Hf incorporated on the Al sublattice in 2H-aluminum nitride (charge 0, spin 1/2, about Cs symmetry, nucleus: Al with 4 N at 1.90 to 1.92 Å, 2.98 Å from the atom with the most spin, mean of 2 alike) was studied in DD-PBE0 on HSE06 geometries, where its aluminum-27 nuclear quadrupole coupling eQV_zz/h equals -1.78 MHz and its Voronoi spin population of the atom equals 0.121 electrons. Mg incorporated on the Al sublattice neighboring Zr incorporated on the Al sublattice in alpha-aluminum oxide (R3̄c, No. 167) (charge +1, spin 1/2, about C1 symmetry, nucleus: Al with 6 O at 1.85 to 1.95 Å, 3.28 Å from the atom with the most spin) was studied in r2SCAN on HSE06 geometries (remark: the sign means little, as η is near 1), where its aluminum-27 nuclear quadrupole coupling eQV_zz/h equals 1.84 MHz.